Computed values

Calculations on BaBr₂ (barium dibromide) (P4/n) (temperature: 300) with Boltzmann equation in r²SCAN+rVV10 yield an average lattice thermal conductivity at 300 K (r2SCAN+rVV10) of 0.67 W/mK, a lattice thermal conductivity along the least conductive direction at 300 K (BTE, r2SCAN) of 0.54 W/mK, a max-to-min anisotropy ratio of the phonon thermal conductivity at 300 K from r²SCAN BTE calculations of 1.35, an average phonon linewidth-to-frequency ratio at 300 K from the Boltzmann transport equation with r2SCAN of 3.5 % and a relative coherence contribution to the lattice thermal conductivity at 300 K (BTE, r2SCAN) of 34 %.